Computed values

| Formula | Symmetry | Case | Method | Remark | Result |
|---|---|---|---|---|---|
| gaseous Mo(CH3)3Cl | - | - | r2SCAN-D4//ωB97X-D3(BJ) | the singlet is spin-contaminated, so the true gap may be twice this | ΔEST (singlet minus triplet) 51.0 kJ/mol |
| WC | P-6m2 | Cd on W's site | optB86b-vdW on r2SCAN geometries | not checked against measurements | heat of solution of cadmium (references: bulk Cd and bulk W) 6.06 eV |
| C | Fd-3m | point defect Ir(C), charge 0, spin 1/2, about C3v symmetry, nucleus: Ir with 12 C at 1.84 to 2.58 Å, part of the defect and with the most spin | r2SCAN on HSE06 geometries | transition-metal guests' couplings missed their lab check; the orbital term is left out, and may be large; the isotropic part lacks core polarization; in a test radical the isotropic part was over 25% off the all-electron value | anisotropic ¹⁹³Ir hyperfine constant b (A∥ = a + 2b) 49.2 MHz |
| Al(CH3CH(CH2)CH3)(iPr-amd) adsorbed on Al-terminated NiAl(100) | - | iPr-amd: N,N'-diisopropylacetamidinate | rev-vdW-DF2 | this method missed its lab check | formation energy ΔEf with respect to solid aluminum and gaseous CH4, NH3 and H2 5.67 eV |
| (101)-oriented α-cristobalite SiO2 with a single-silanol surface concentration of 4.9 × 10¹⁴ cm⁻² | - | O atom (in C3H9O5Si; bonded to O and Si) of the adsorbed product of the step O-SiMe(OMe)2* + O3 → O-Si(OMe)2(OOOMe)* (earlier: SiMe(OMe)3 binds at O-H and loses OMe as MeOH), 0.61 nm⁻² coverage | r2SCAN ΔSCF on r2SCAN+rVV10 geometries | not checked against measurements; the product may have lower forms | O 1s initial-state shift vs O bound to O in gaseous O3 -1.45 eV |
| third intermediate in the aqueous cleavage of the Si-O bond of SiH(OSiH3)2-OSiH3 (a cluster model of hydrogen silsesquioxane) by HF2⁻ | - | 3 further explicit waters, etchant at 1 mol/L, associative path; at this point: adduct | B3LYP-D4/C-PCM | - | silicon–oxygen separation along the bond to the leaving group 1.949 Å; d(Si–F) of the new bond 1.700 Å; ∠(new ligand–central atom–leaving group) 176 ° |
| gaseous PdBr | - | name: palladium monobromide | binary-encounter-Bethe (BEB) theory on G0W0 levels//ωB97X-D3(BJ) | not checked against measurements | total electron impact ionisation cross-section at 10 eV 0.216 Å²; total electron impact ionisation cross-section at 12 eV 1.21 Å²; total electron impact ionisation cross-section at 15 eV 3.15 Å²; total electron impact ionisation cross-section at 20 eV 5.69 Å²; total electron impact ionisation cross-section at 30 eV 8.71 Å²; total electron impact ionisation cross-section at 50 eV 10.8 Å² |
| anatase TiO2 | I41/amd | point defect V(Ti), total spin moment of 2 μB in the 0 charge state and 1 μB in the -1 charge state, with a metastable structure in the 0 charge state | HISS | one charge is never the lowest (negative U); one vibration describes it poorly; such values missed their lab check | S (q = 0, from the q = -1 geometry) 85; accepting-mode phonon energy ħΩ for charge state 0, along the 0/-1 configuration coordinate 18 meV; S (q = -1, from the q = 0 geometry) 80; accepting-mode phonon energy ħΩ for charge state -1, along the 0/-1 configuration coordinate 26 meV |
| zinc-blende BP | F-43m | Cr on B's site, charge -1, no free-carrier scattering, 1e20 defects/cm³ | r2SCAN + T-matrix and Boltzmann transport | this method missed its lab check on dopants that give free carriers | avg. phonon-defect scattering rate (ΔIFC only, f = 1.5 THz) 0.072 ns⁻¹; avg. phonon-defect scattering rate (ΔIFC only, f = 2 THz) 0.23 ns⁻¹; avg. phonon-defect scattering rate (ΔIFC only, f = 3 THz) 1.2 ns⁻¹; avg. phonon-defect scattering rate (ΔIFC only, f = 4 THz) 4.3 ns⁻¹; avg. phonon-defect scattering rate (ΔIFC only, f = 6 THz) 46 ns⁻¹; avg. phonon-defect scattering rate (ΔIFC only, f = 8 THz) 160 ns⁻¹ |
| an O vacancy with added Cl near the interface of amorphous HfO2 on amorphous InGaZnO4 | - | 5.7 Å into the amorphous HfO2 from interface 1 | DFT (r2SCAN) | one site in one model; a metastable level in HSE06; the passivant doesn't stay bonded at the defect; the defect moves or rebonds away from this site; includes a wider rearrangement of the stack; its depth differs with its charge; the same calculation in HSE06 missed its lab check | (+3/+2) charge transition level above the VBM of amorphous InGaZnO4 0.92 eV |
| bare amorphous Al2O3 | - | ligand transfer O* + PCl3 → O-PCl2* + Cl*, which hands Cl to a top Al atom (originally bonded to 3 O), 1.11 nm² cell | r2SCAN+rVV10 | one patch of a glass that a learned potential made | new chlorine–aluminum bond length in the product 2.13 Å; new phosphorus–oxygen bond length in the product 1.65 Å |
| uncoated W2N(001) in the tetragonal β-Mo2N structure type | - | ordered monolayer of the thiol C10H5F17S (R-SH → RS* + ½ H2, R = 1H,1H,2H,2H-perfluorodecyl), surface density 2.73 molecules per nm², 1 in each cell | rev-vdW-DF2 | this kind of calculation missed its lab check; such tilts were far too large | tail tilt angle θ from the surface normal 46 ° |
| SiH2I2* → SiHI2* + H* reaction on PF3-precovered (3.1 PF3/nm²) RuSi(110) of CsCl type with Ru/Si termination | - | supercell area of 0.97 nm² | r2SCAN+rVV10//rev-vdW-DF2 | not checked against measurements; it may split as it lands | reaction energy with each species adsorbed separately -0.95 eV |
| bare (111)-oriented palladium surface | - | surface Pd atom (bonded to 9 Pd, and to 2 C of the adsorbate; 0.1 Å above the adsorbate-free surface's top heavy atom) beside intact adsorbed acetylacetone (enol), 0.95 nm⁻² coverage | r2SCAN+rVV10 | - | shortest Pd–Pd bond length 2.74 Å; largest bond length d(Pd–Pd) 2.87 Å; Pd–C bond length to the adsorbate 2.23 Å |
| zinc blende AlN with In on 12.5% of the cation sites and Gd on 12.5% of the cation sites | - | stress-free, one quasi-random Al36In6Gd6N48 cell | DFT (r2SCAN) | the same calculation in HSE06 missed its lab check; 4f levels left out | calculated band gap (counting any defect levels) 2.92 eV |
| rutile SnO2 | - | point defect Os(Sn), spin-polarized, total moment 1 μB at charge state +3 and 0 μB at charge state +2 | DD-r2SCAN | - | mass-weighted lattice relaxation ΔQ between the +3 and +2 charge states 2.10 amu^½ Å; max. atomic displacement, +3/+2 0.08 Å |